DFT results

Q: What does PET-OMat-S (machine-learned potential) give for Mn2CoIn [F-43m] (-1.2% biaxial strain in the (001) plane)?
A: The energy relative to the unstrained cell is 0.182 meV/atom and the mean in-plane stress, positive in tension is -0.077 GPa.